Computed values

Task: estimate the r²SCAN+rVV10 result for Ba<sub>3</sub>ScBi<sub>3</sub> (Cmce).
Answer: Bader volume averaged over Ba sites 32.8 Å3, Bader volume averaged over Sc sites 13.9 Å3 and Bader volume averaged over Bi sites 60.9 Å3

Q: What does r²SCAN give for SmMoO<sub>4</sub>Cl (C2/m)?
A: The Bader volume averaged over Sm sites is 15.3 Å3, the Bader volume averaged over Mo sites is 11.1 Å3, the Bader volume averaged over O sites is 16.6 Å3 and the Bader volume averaged over Cl sites is 31.7 Å3.

Q: What does r²SCAN give for Mn2PtGa (P4/mmm)?
A: The Bader volume averaged over Mn sites is 11.5 Å3, the Bader volume averaged over Pt sites is 21.3 Å3 and the Bader volume averaged over Ga sites is 14.0 Å3.

Task: estimate the r²SCAN+rVV10 result for C<sub>28</sub>H<sub>20</sub>Cl<sub>8</sub>N<sub>4</sub>O<sub>10</sub> (P-1).
Answer: Bader volume averaged over C sites 9.4 Å3, Bader volume averaged over H sites 6.1 Å3, Bader volume averaged over O sites 16.0 Å3, Bader volume averaged over N sites 7.0 Å3 and Bader volume averaged over Cl sites 29.1 Å3

Task: estimate the r²SCAN result for Y<sub>2</sub>Pt<sub>3</sub>GaSi<sub>4</sub> (P-4m2).
Answer: Bader volume averaged over Y sites 15.0 Å3, Bader volume averaged over Pt sites 25.1 Å3, Bader volume averaged over Ga sites 15.1 Å3 and Bader volume averaged over Si sites 13.0 Å3

Q: What does r²SCAN+rVV10 give for Y<sub>4</sub>BiAs<sub>2</sub>Te (P2/m)?
A: The Bader volume averaged over Y sites is 16.3 Å3, the Bader volume averaged over Bi sites is 41.9 Å3, the Bader volume averaged over As sites is 34.7 Å3 and the Bader volume averaged over Te sites is 40.1 Å3.

Q: What does r²SCAN give for SrFeIO<sub>6</sub> (P312)?
A: The Bader volume averaged over Sr sites is 17.8 Å3, the Bader volume averaged over Fe sites is 7.8 Å3, the Bader volume averaged over I sites is 8.4 Å3 and the Bader volume averaged over O sites is 15.2 Å3.

Task: estimate the r²SCAN+rVV10 result for RbBiP<sub>2</sub>S<sub>6</sub> (P2<sub>1</sub>).
Answer: Bader volume averaged over Rb sites 27.1 Å3, Bader volume averaged over Bi sites 22.0 Å3, Bader volume averaged over P sites 10.9 Å3 and Bader volume averaged over S sites 29.7 Å3